Calculations on Sc on Hf's site next to Ta on Hf's site in HfO2 (space group Pca21) (charge -1, spin 1/2, about C1 symmetry, nucleus: Sc with 7 O at 2.12 to 2.34 Å, part of the defect, 3.67 Å from the atom with the most spin) with r2SCAN on HSE06 geometries (remark: the electron may be partly the host's own) yield a Voronoi spin population of the atom of 0.002 electrons.